Computed values

## interstitial H near the Si4O5N2/Si(001) interface, Δz = 1.3 Å into Si from interface 1, 1 Si bonded in the +1 state, 1 Si in the -1 state
hybrid DFT (HSE06) results
remark: one site in one model; includes a wider rearrangement of the stack; not converged with the cell's size; its depth differs with its charge; this method missed its lab check
Fermi energy relative to the Si VBM at which charge states +1 and -1 are equally stable: 0.52 eV
thermodynamic transition level (+1/-1), energy below the conduction band minimum of Si: 0.61 eV
defect level (+1/-1) above E_V of a-Si4O5N2: 3.02 eV
E_CBM(a-Si4O5N2) − ε(+1/-1): 2.99 eV